| formula | theory | cell volume per atom [Å3/atom] |
|---|---|---|
| vacancy-ordered double perovskite cesium hafnium bromide | PET-OMAD-S (machine-learned potential) | 35 |